Calculated properties

orthorhombic Ga6P3As2Sb (Pmm2, orthorhombic) by HSE06 => calculated widest gap near the Fermi level 1.403 eV, calculated gap between filled and empty levels 1.403 eV